Simulation summary

## a free-standing (001) film of 6 cation layers cut from polar orthorhombic (Pca21) HfO2, polar axis c, with 2 H2O taken up on each face and 1 × (H⁺ taken off on the positive face and H⁺ added on the negative face) per 26 Å² cell
LDA on r2SCAN+rVV10 geometries results
remark: not checked against measurements
surface energy per unit area (mean of both faces, relative to the crystal and free H2O at 0 K): -0.63 J/m2
excess energy over the bulk monoclinic (P21/c) polymorph and free H2O molecules at 0 K: -122.0 meV per cation
E(parent bulk) − E(monoclinic P21/c bulk): 48.6 meV per cation